First-principles data

InGaZnO4 quenched into the amorphous state at 270 K ps⁻¹, O atom (bonded to 1 In, 1 Ga and 1 Zn; 3.56 Å from the defect) at interstitial H (charge -1; as a hydroxyl; nearest metals Ga at 2.4 Å, In at 2.6 Å, In at 2.6 Å, Zn at 3.0 Å and Ga at 3.2 Å); LAK on r²SCAN geometries (remark: such values missed their lab check; a learned potential made the glass; it may ionize in a larger cell; metals trap two of the electrons, and in HSE06 such forms are almost never as stable as charge +1; includes a lasting rearrangement of the glass); ¹⁷O QCC (C_Q): 3.92 MHz